First-principles data

Formula	Symmetry	System	Method	Remark	Result
the reaction Mo(C6H6)2* → Mo(cyclo[CCHCHCHCHCH])(C6H6)* + H* on Mo(110) precovered with 9.1 CO per nm²	-	1.75 nm² cell	harmonic transition-state theory on RPBE//rev-vdW-DF2	the program warned about an electronic state; the barrier may be too low, as DFT didn't follow the whole path; DFT didn't follow the whole path; may be too fast, as any rise to the separated fragments isn't counted; the reactant is unbound in this method, so this means little	base-10 logarithm of the forward reaction rate constant in s⁻¹ at 200 °C 5.0; base-10 logarithm of the forward reaction rate constant in s⁻¹ at 300 °C 6.4; base-10 logarithm of the forward reaction rate constant in s⁻¹ at 400 °C 7.4
AlN	-	V_{N}–Sc_{Al} complex, q = +2, S = 1/2, approximate Cs symmetry	PBEsol on HSE06 geometries	-	summed spin population Σρ(Al) 0.51 electrons; summed spin population Σρ(N) 0.26 electrons; summed spin population Σρ(Sc) 0.24 electrons
reaction Ru(dmbd)(CO)* → Ru(dmbd)* + CO* on Al/Ru-terminated RuAl(110)	-	dmbd: 2,3-dimethylbutadiene	RPBE//rev-vdW-DF2	-	activation energy (Ea) relative to the adsorbed reactant state 0.19 eV
β-Si3N4(0001) functionalized with 6.0 NH2 and 6.0 NH per square nanometer	-	reaction N-SiH(NH2)2* + NH3 → N-Si(NH2)3* + H2 (co-reactant's ligand exchange; following N-H* + SiH2Cl2 → N-SiH2Cl* + HCl and then N-SiH2Cl* + NH3 → N-SiH2(NH2)* + HCl and then N-SiH2(NH2)* + NH3 → N-SiH(NH2)2* + H2; the grafted Si is bonded to one NH of the surface), simulation box cross-sectional area: 1.50 nm2	r²SCAN+rVV10	-	ΔZPE (adsorbed reactants → transition state) -0.06 eV; zero-point energy correction to the transition-state energy relative to the separated reactants 0.00 eV; ΔE_ZPE for reactant adsorption before reaction 0.06 eV; ZPE contribution to ΔE_rxn (separated products relative to separated reactants) -0.19 eV
orthorhombic SrBi2Ta2O9	Cmc21	Co_{i}, optimal growth conditions for doping, Co at -0.24 eV on a chemical-potential scale where the pure element is 0	r²SCAN with HSE06 band edges	a lower state may be missing; not checked against measurements	E_f(q = +4, EF = E_VBM) -6.66 eV; E_f(q = +3, EF = E_VBM) -5.33 eV; E_f(q = +2, EF = E_VBM) -3.31 eV; E_f(q = +1, EF = E_VBM) -0.77 eV; E_f(q = -1, EF = E_VBM) 6.72 eV; formation energy (EF = Eg/2) 0.32 eV
Ru2Al3	I4/mmm	K diffusion via vacancies, Al sublattice, paired with V_Al, rich limits at the elemental references or the onset of spontaneous vacancy formation, other compounds not considered	r²SCAN	this method missed its lab check; an upper bound; diffusion in real samples may be far faster	Ru-rich activation energy for diffusion via equilibrium vacancies 3.02 eV; Al-rich activation energy for diffusion via equilibrium vacancies 4.30 eV
bare (10-10) surface of GaN	-	ordered monolayer of the amine C8H19N (R-NH2 → RNH2*, R = octyl), 2.43 molecules/nm², 2 per cell	r²SCAN+rVV10 on rev-vdW-DF2 geometries	not checked against measurements; protons moved, so the layer isn't quite the equation's product	monolayer formation energy per molecule from the uncoated substrate and the vapor (negative values favorable) -2.63 eV
aminated m-HfO2(001) (3.8 μ-NH2 nm⁻², 3.8 μ-OH nm⁻²)	-	C atom (in C5HF6O2; bonded to H and 2 C) of reacted hexafluoroacetylacetone (enol) (split into C5HF6O2 (on Hf) and H (on O)), areal coverage of 0.95 per square nanometer	r²SCAN ΔSCF on r²SCAN+rVV10 geometries	not checked against measurements; the surface is metastable, as it has a lower form; other products may be lower	C 1s CLS (ref. C bonded to H and 2 C in Hhfac gas) -2.54 eV; initial-state part of the C 1s shift (relative to C bonded to H and 2 C in gaseous Hhfac) -1.33 eV; final-state (screening) part of the C 1s shift (relative to C bonded to H and 2 C in gaseous Hhfac) -1.21 eV
antipolar orthorhombic (Pbca) Hf0.5Zr0.5O2 with Ce on 12.5% of the cation sites	-	clamped to the polar phase's (001) plane at 0% biaxial strain, in its own lowest orientation, one quasi-random Hf14Zr14Ce4O64 cell	r²SCAN+rVV10	not checked against measurements	short lattice constant of the pseudocubic cell 5.076 Å; pseudocubic lattice parameter bpc, with apc ≤ bpc ≤ cpc 5.093 Å; longest pseudocubic lattice parameter 5.289 Å
WS2	-	W primary knock-on atom (PKA), 2H stacking, PKA with 6 bonded S, 150-atom cell, 0 K, lattice from r2SCAN+rVV10, launched along [-1 0.52 0.48 0.11] (36° from a bonded neighbour), path 0.9 Å from the W atom 3.0 Å in front	r²SCAN molecular dynamics	-	largest single-atom E_kin excluding the struck atom, following a recoil of 6.91 eV 1.0 eV; largest single-atom E_kin excluding the struck atom, following a recoil of 11.9 eV 1.7 eV; largest single-atom E_kin excluding the struck atom, following a recoil of 17.2 eV 3.3 eV; largest single-atom E_kin excluding the struck atom, following a recoil of 20.6 eV 4.8 eV; largest single-atom E_kin excluding the struck atom, following a recoil of 24.8 eV 6.8 eV; largest single-atom E_kin excluding the struck atom, following a recoil of 29.7 eV 9.0 eV
Si0.5Ge0.5(100) surface whose Si–Ge dimers bear OH at Si and H at Ge, zigzagging across the row	-	recoil ejection of GeH from the surface, 8.597 eV recoil of GeH as a whole along the outward surface normal, 3 Ge-Si bonds to the surface, Ge 2.14 Å below the highest atom, 1.22 nm² cell, 0 K, single trajectory, departing fragment = kicked atoms plus any ligands still attached, minus any atoms that broke away	r²SCAN molecular dynamics	-	sphere-integrated spin magnetization of the escaping fragment at 11.8 fs 0.00 Bohr magnetons; sphere-integrated spin magnetization of the escaping fragment at 23.8 fs 0.00 Bohr magnetons; sphere-integrated spin magnetization of the escaping fragment at 37.3 fs 0.00 Bohr magnetons; sphere-integrated spin magnetization of the escaping fragment at 56.15 fs 0.00 Bohr magnetons; sphere-integrated spin magnetization of the escaping fragment at 81.43 fs 0.00 Bohr magnetons; sphere-integrated spin magnetization of the escaping fragment at 112.32 fs 0.69 Bohr magnetons
Pca2₁ ZrO2 with La on 6.25% and Ta on 6.25% of the cation sites	-	(001) film, εxx = εyy = -2%, single SQS cell (Zr28La2Ta2O64), lowest unconstrained switching pathway found, 32 f.u. switched	r²SCAN+rVV10	not checked against measurements	ΔEsw (switching barrier) 18.8 meV per formula unit
dried amorphous SiO2 substrate with exposed, strained silicon sites and 1.4 × 10¹⁴ free OH groups per cm²	-	C atom (bonded to N and 3 C; one of 2 alike) of intact adsorbed SiH2(NHtBu)2, areal coverage of 0.69 per square nanometer	r²SCAN on r²SCAN+rVV10 geometries	one small patch, and a learned potential made the glass; the surface is metastable, as it has a lower form	net Bader charge of the carbon atom in the ground state 0.40 e; QTAIM charge of C in the presence of the core hole, including the hole's charge -0.70 e; core-hole-induced increase in the adsorbate's Bader electron count (overestimates CT) 0.09; initial-state C 1s CLS range over like atoms (max − min) 0.30 eV
amorphous Ga-Zn oxide (Ga:Zn = 2:1)	-	Ga atom (bonded to 4 O; 3.15 Å from the defect) at an O vacancy holding one H (charge +1; as H on metal; the missing O was bonded to 2 Ga and 1 Zn; nearest metals Ga at 1.6 Å, Zn at 2.4 Å, Ga at 2.4 Å, Ga at 3.1 Å and Ga at 3.1 Å)	r²SCAN	not checked against measurements; a learned potential made the glass; without the cell's charged background, about 0.2 eV higher per unit of positive charge; with the core hole its sign may differ	Ga 1s binding energy shift in the initial-state approximation, relative to the Ga mean in the pristine film -0.10 eV; initial-state chemical shift of the Ga 1s XPS binding energy from the same atom's defect-free value 0.02 eV
gaseous NbF5(thf)	-	name: pentafluoro(tetrahydrofuran)niobium	binary-encounter-Bethe (BEB) theory on Hartree-Fock orbitals with an ωB97M-V threshold	not checked against measurements	σ_ion (total, electron impact, 100 eV) 17.7 Å²; σ_ion (total, electron impact, 200 eV) 15.7 Å²; σ_ion (total, electron impact, 500 eV) 10.1 Å²; σ_ion (total, electron impact, 1000 eV) 6.37 Å²
H2O2 on clean Cu2O(111)	-	coverage 0.81 per nm², reacted: split into 2 × OH (on Cu), 1 O-O bond opened	rev-vdW-DF2//r²SCAN+rVV10	other products may be lower	reaction energy for chemisorption from the gas, with reaction at the surface (negative = exothermic) -3.05 eV
SiH2I2* → SiH2I* + I* step on NiSi2(111) with Si termination and 6.1 I per nm² preadsorbed	-	slab area 1.15 × 10⁻¹⁴ cm² per cell	harmonic transition-state theory on optB88-vdW//rev-vdW-DF2	the same calculation in rev-vdW-DF2 missed its lab check on clean surfaces' barriers	base-10 logarithm of the forward reaction rate constant in s⁻¹ at 200 °C 3.2; base-10 logarithm of the forward reaction rate constant in s⁻¹ at 300 °C 4.8; base-10 logarithm of the forward reaction rate constant in s⁻¹ at 400 °C 5.9; log10 of the backward rate constant in site⁻¹ s⁻¹ at 300 °C and unit coverages 6.8; log10(reaction probability per collision from the gas) at 300 °C, site blocking by the layer ignored -6.5
gaseous NSi2H6	-	name: disilylaminyl radical	binary-encounter-Bethe (BEB) theory on G0W0 levels//ωB97X-D3(BJ)	not checked against measurements	σ_ion (total, electron impact, 100 eV) 10.1 Å²; σ_ion (total, electron impact, 200 eV) 7.65 Å²; σ_ion (total, electron impact, 500 eV) 4.32 Å²; σ_ion (total, electron impact, 1000 eV) 2.58 Å²
amorphous In-Ga-Zn-O (In:Ga:Zn = 1:2:1)	-	O atom (bonded to 1 In and 2 Ga; 3.98 Å from the defect) at interstitial H (charge -1; as a hydroxyl; nearest metals Ga at 2.4 Å, Zn at 2.6 Å, In at 3.0 Å, Ga at 3.1 Å and Ga at 3.5 Å)	LAK on r²SCAN geometries	such values missed their lab check; a learned potential made the glass; it may ionize in a larger cell; metals trap two of the electrons, and in HSE06 such forms are almost never as stable as charge +1	¹⁷O C_Q -4.80 MHz
aqueous-phase oxidation of Ge(SiH3)2(OH)-SiH3 (a model cluster for SiGe) with H2O2 at the Ge-Si bond	-	stepwise oxidative pathway, 1 M etchant, 3 added explicit waters	PBE0-D3(BJ)/SMD//B3LYP-D4	this method missed its lab check; no saddle was found, so a constrained structure stands in for it	Gibbs free energy of TS3 (Ge-Si bond cleavage) relative to the separated reactants at 25 °C 66.9 kJ mol⁻¹
zinc-blende ZnS(110), with one H2S for each top Zn, a third of them split into SH and H	-	reaction S-H* + WF6 → S-WF5* + HF (first ligand exchange), 1.22 nm² cell	RPBE//r²SCAN+rVV10	not checked against measurements; the reference surface relaxed to a lower form	reactant adsorption energy (negative if bound) 0.67 eV; reaction energy from separated reactants to separated products 0.51 eV; energy of reaction from isolated reactants to adsorbed products, before any product desorbs 0.50 eV; desorption energy of the gaseous product 0.02 eV
ordinary bond between two Ge atoms near the GeO2/Ge(001) boundary in model 2	-	0.0 Å into the Ge from interface 1, total charge +1, reaction: Ge-H-Ge → Ge-Ge + H on a nearby anion	r²SCAN + transition-state theory with a kT/h prefactor	one path at one site in one model; the products have a lower arrangement; not checked against measurements	decadic logarithm of the ZPVE-corrected rate constant of the reverse reaction in s⁻¹ at 125 °C -10.2; decadic logarithm of the ZPVE-corrected rate constant of the reverse reaction in s⁻¹ at 400 °C -0.5
amorphous In-Ga-Zn-O (In:Ga:Zn = 2:2:1)	-	hydroxyl's O at interstitial H (charge -1; with two electrons trapped on metals)	r²SCAN ΔSCF	a learned potential made the glass; without the cell's charged background, about 0.2 eV higher per unit of positive charge; some sites may ionize in a larger cell; some sites aren't minima in HSE06; some sites include a lasting rearrangement of the glass; most sites are probably less stable than at charge +1	mean O 1s core-level binding-energy shift over 33 sites (relative to the O mean in the defect-free film) 0.98 eV; O 1s core-level binding energy shift relative to the O average in the defect-free film (minimum over 33 sites) 0.08 eV; O 1s chemical shift with respect to the average O 1s binding energy in the defect-free film, highest of 33 sites 2.15 eV; average O 1s chemical shift for oxygen bonded to 2 In (5 sites, relative to the mean oxygen binding energy in the defect-free film) 0.53 eV
an extra Ir atom in amorphous Ta3N5	-	mean over cells' lowest sites	r²SCAN	not checked against measurements; a learned potential made the glass	(+3/+1) CTL above the VBM 1.00 eV
amorphous In-Ga oxide (In:Ga = 3:1)	-	O atom (neighbours In at 2.13 Å (which has 6 O), In at 2.21 Å (6 O), In at 2.31 Å (6 O), In at 2.64 Å (7 O)), defect-free, quenched sample 8, 1 eV broadening, energy scale calibrated to ZnO's measured peak	r²SCAN with a full core hole	not checked against measurements; a learned potential made the glass	σ_peak (O K-edge absorption, 1st of 2 peaks) 1.16 Mb; O K-edge XAS intensity at the top of peak 2 of 2 (as a cross section) 0.82 Mb
SiH2Cl2* dissociation into SiHCl2* and H* on Si-terminated TaSi2(10-12) with 7.9 preadsorbed Br atoms per nm²	-	slab area 1.53 × 10⁻¹⁴ cm² per cell	RPBE//rev-vdW-DF2	the surface itself rearranges; an adsorbed state may be short-lived; it may split as it lands; the layer has a lower arrangement that the search missed; the layer rearranges into a higher form than its reference, and a lower one may exist; may include a further rebuilding of the surface; the barrier may be far too high, as the top wasn't joined to the reactant; no saddle, as the path falls straight to the products; the reactant is unbound in this method, so this means little	E_max(proposed path) − E(adsorbed reactant) 2.69 eV
reaction Ni(tmeda)Cl2* → Ni(tmeda)Cl* + Cl* on Al/Ni-terminated NiAl(110) precovered with 6.1 Cl per nm²	-	1.64 nm² cell, tmeda: tetramethylethylenediamine	harmonic transition-state theory on r²SCAN+rVV10//rev-vdW-DF2	the same calculation in rev-vdW-DF2 missed its lab check on clean surfaces' barriers; the barrier may be too high, as the path starts above the reactants' lowest state; the layer rearranges into a higher form than its reference, and a lower one may exist; the search may have missed a lower arrangement of the layer; no saddle was found on the path; may be too fast, as any rise to the separated fragments isn't counted; may be bound too weakly, as this method favours another spin	base-10 logarithm of the forward reaction rate constant in s⁻¹ at 200 °C 8.3; base-10 logarithm of the forward reaction rate constant in s⁻¹ at 300 °C 9.3; base-10 logarithm of the forward reaction rate constant in s⁻¹ at 400 °C 10.0
2H-MoS2	P63/mmc	V_{S}, net spin moment: 0 μB for charge 0, 1 μB for charge -1	HISS	may be a broken-symmetry spin state; such values missed their lab check	photoluminescence linewidth at 0 K for recombination of a conduction-band electron with the defect in charge state 0 0.12 eV; free-to-bound emission linewidth at 0 K (hole capture in charge state -1) 0.14 eV
Si-N bond breaking by H2O in the water-solvated Si(NH2)3-N(CH3)SiH3 cluster model of SiCN	-	in pure water, 3 extra waters treated explicitly, associative pathway other than the most favorable one found	ωB97M-V/C-PCM//B3LYP-D4	this method missed its lab check; ωB97M-V's Si-N barriers are far below those from measured etch rates	ΔG‡ at 25 °C (maximum rise in G from the reactants or any prior minimum) 90.4 kJ mol⁻¹
amorphous In-Ga-Zn oxide (In:Ga:Zn = 5:1:6)	-	Zn atom (bonded to 5 O; to 4 O without the defect; 2.64 Å from the defect) at interstitial H (charge -1; as a hydroxyl; nearest metals Zn at 2.3 Å, Zn at 2.6 Å, In at 2.7 Å, In at 2.9 Å and In at 2.9 Å)	HSE06 on r²SCAN geometries	such values missed their lab check; a learned potential made the glass; it may ionize in a larger cell; metals trap two of the electrons, and in HSE06 such forms are almost never as stable as charge +1; includes a lasting rearrangement of the glass	C_Q (e²qQ/h) of ⁶⁷Zn 10.7 MHz
bare (110) surface of rutile TiO2	-	surface O atom (bonded to H and 2 Ti; level with the adsorbate-free surface's top heavy atom) beside reacted HCOOH (split into CHO2 (on Ti) and H (on O)), areal coverage of 0.87 per square nanometer	r²SCAN ΔSCF on r²SCAN+rVV10 geometries	other products may be lower	O 1s core ionization energy (relative to the vacuum level of the surface with no adsorbate, calibrated using one experimental peak) 537.33 eV; ΔBE(O 1s) vs. the substrate peak 1.27 eV; O 1s BE shift from the substrate line (initial-state part only) -0.01 eV; core-hole screening contribution to the O 1s BE shift relative to the substrate signal 1.28 eV
TaC	Fm-3m	unsupported (100) film with a thickness of 0.67 nm, made, 3-layer slab	r²SCAN	not checked against measurements	energy per atom relative to the bulk crystal at 0 K 0.339 eV/atom; surface excess energy based on nominal area at 0 K 1.63 J m-2